Calculated properties

Crystal  Case  Functional  Remark  Result
reaction HCOOH* → HCO* + OH* on Ir(211) precovered with 1.6 (MeCp) per nm²  in-plane cell area 1.82 nm²  optB88-vdW//rev-vdW-DF2  the same calculation in rev-vdW-DF2 missed its lab check on clean surfaces' barriers; any barrier to entering the layer is left out  transition-state energy relative to the gas-phase reactant -0.67 eV
reaction Ru(cyclo[CH2CHCHCHCHCH])(PhEt)* → Ru(PhEt)* + cyclo[CH2CHCHCHCHCH]* on Ru(10-15)  PhEt: ethylbenzene  harmonic transition-state theory on RPBE//rev-vdW-DF2  an adsorbate's ring lies on the surface, and has nearly left its metal  decadic logarithm of the forward rate coefficient in s⁻¹ at 200 °C 11.1; decadic logarithm of the forward rate coefficient in s⁻¹ at 300 °C 11.4; decadic logarithm of the forward rate coefficient in s⁻¹ at 400 °C 11.6; log10 of the reverse rate constant in s⁻¹ at 300 °C, per site at unit coverages 0.6
monolayer GeTe (SnS type)  coherent switching, fixed cell  DFT-r2SCAN  not checked against measurements  transition barrier between opposite polarization states 140.51 meV per 4-atom cell
bare Cu(110)  etch step CHF3(g) → CHF2 (on 2 Cu) + F (on 2 Cu) (CHF3 breaking its C-F bond), 1.08 nm² cell  transition-state theory on RPBE//r2SCAN+rVV10  not checked against measurements  log10 of the pseudo-first-order rate constant in s⁻¹ per free site, from the gas at 1 Torr and 25 °C -25.4; log10 of the pseudo-first-order rate constant in s⁻¹ per free site, from the gas at 1 Torr and 250 °C -12.9; log10 of the pseudo-first-order rate constant in s⁻¹ per free site, from the gas at 1 Torr and 600 °C -6.0